compound	functional	remark	distance to the closest Mg atom at the foot of the step [Å]	magnitude of the Hirshfeld-partitioned spin moment at the step foot [μ_B]
adsorbed Ti monomer at a type-B step (triangular microfacet) on Mg(0001)	r2SCAN+rVV10	the adatom is metastable, as it's lower once it enters or rearranges the surface	2.88	2.33